Computed values

r2SCAN+rVV10 run on coherently strained Pd on Mg(0001), 1 monolayer finished: surface work function = 4.42 eV, minimum first-layer–substrate Mg distance = 2.58 Å, unsigned Hirshfeld spin moment per atom in the outermost layer = 0.00 μ_B, εd − EF (top layer) = -1.96 eV
rev-vdW-DF2 run on Ir(211) surface with adsorbed 1,3-cyclohexadiene, 1.82 nm² cell, chd: 1,3-cyclohexadiene finished: work function Φ at 0.5 nm⁻² = 4.92 eV, average QTAIM (Bader) charge per adsorbate at 0.5 nm⁻² = -0.01 e, work function Φ at 1.1 nm⁻² = 4.49 eV, average QTAIM (Bader) charge per adsorbate at 1.1 nm⁻² = -0.06 e, work function Φ at 1.6 nm⁻² = 4.19 eV, average QTAIM (Bader) charge per adsorbate at 1.6 nm⁻² = -0.10 e
r2SCAN+rVV10 run on clean Cu(111), full inhibitor layer of 1,2-ethanedithiol (bound by ethanedithiol → C2H5S2* + ½ H2), 1.48 nm² cell, 6.1 molecules per nm² finished: workfunction = 4.55 eV
RPBE on rescaled r2SCAN geometries run on copper dialuminide [I4/mcm], freestanding 1.87-nm-thick (101)-oriented thin film, 30 atomic layers, both faces Al-terminated and cut 0.34 Å above the next Cu layer (remark: this method missed its lab check on elements' work functions) finished: Φ = 4.39 eV
r2SCAN+rVV10 run on coherently strained Pd on Hf(0001), 3 monolayers (remark: the slab's magnetism may be an artefact) finished: surface work function = 4.87 eV, minimum first-layer–substrate Hf distance = 2.69 Å, unsigned Hirshfeld spin moment per atom in the outermost layer = 0.39 μ_B, εd − EF (top layer) = -1.57 eV
rev-vdW-DF2 run on adlayer of Me-amd on Sc/Si-terminated ScSi(010) (axes c < a < b), 1.16 nm² cell, Me-amd: N,N'-dimethylacetamidinate (remark: a forced packing, past saturation) finished: work function Φ at 4.3 nm⁻² = 2.42 eV, average QTAIM (Bader) charge per adsorbate at 4.3 nm⁻² = -0.72 e
r2SCAN+rVV10 run on one rhenium atom on a free-standing graphene sheet with a double-vacancy defect, where it lands, in a periodic sheet of 70 atoms finished: work function Φ from the vacuum level on the atom's side = 4.14 eV
r2SCAN+rVV10 run on coherently strained Al on Fe(100), 1 monolayer finished: surface work function = 3.86 eV, minimum first-layer–substrate Fe distance = 2.46 Å, q_Bader per atom (first layer) = 0.95 e, unsigned Hirshfeld spin moment per atom in the outermost layer = 0.00 μ_B
rev-vdW-DF2//r2SCAN+rVV10 run on TiN(111), with a full layer of O in the places of the next N, after adsorbing 9.7 Cl per nm², 0.93 nm² cell (remark: a rebuilt layer, which a real surface needn't reach) finished: electron work function = 6.04 eV, change in surface work function compared with the surface before modification = 0.24 eV
DFT-r2SCAN run on platinum monosilicide [Pnma], freestanding [100]-oriented nanowire, 0.74 nm in diameter,, 16 atoms per repeat, as Pt8Si8 (remark: this method missed its lab check on elements' work functions; partly reconstructed from the ideal cut; counted from a Fermi level inside its gap) finished: Φ = 4.82 eV
r2SCAN+rVV10 run on pseudomorphic Ag on Pd(110), 3 monolayers (remark: the program warned about an electronic state; the slab's magnetism may be an artefact) finished: surface work function = 4.23 eV, minimum first-layer–substrate Pd distance = 2.78 Å, q_Bader per atom (first layer) = 0.08 e, unsigned Hirshfeld spin moment per atom in the outermost layer = 0.00 μ_B, εd − EF (top layer) = -4.33 eV
rev-vdW-DF2 run on C₆H₆/γ-TiAl(110) (Al-terminated), 1.83 nm² cell finished: work function Φ at 0.5 nm⁻² = 4.07 eV, average QTAIM (Bader) charge per adsorbate at 0.5 nm⁻² = -0.04 e, work function Φ at 1.1 nm⁻² = 3.96 eV, average QTAIM (Bader) charge per adsorbate at 1.1 nm⁻² = -0.05 e, work function Φ at 1.6 nm⁻² = 3.90 eV, average QTAIM (Bader) charge per adsorbate at 1.6 nm⁻² = -0.05 e